Formula; Space group; Case; Method; Computed E_gap [eV]
rhombohedral Li2TaNbO6; R3; +2% biaxial strain parallel to (0001); HSE06@PBE; 5.4
trigonal Ca4As2S; P3m1; -; hybrid DFT (HSE06); 0.0